Computed values

[DFT-HSE06] GaBiTe2 in R-3m, S substituting for Te, 1 in 14: computed widest DOS gap near the Fermi level E_F = 0.549 eV, computed occupied-unoccupied gap = 0.549 eV